Simulation summary

## wurtzite Al0.75Sc0.25N with La on 8.33% of the cation sites, (0001) film at +2% biaxial strain, one quasi-random Al32Sc12La4N48 cell
DFT (LDA) results
remark: not checked against measurements
a-axis lattice constant: 3.337 Å
cell parameter c: 4.906 Å

## zinc- and zirconium-codoped wurtzite Al0.75Sc0.25N, with 8.33% and 8.33% of cation sites occupied, respectively, stress-free, one quasi-random Al28Sc12Zr4Zn4N48 cell
r²SCAN+rVV10 results
remark: not checked against measurements
a-axis lattice constant: 3.287 Å
cell parameter c: 5.018 Å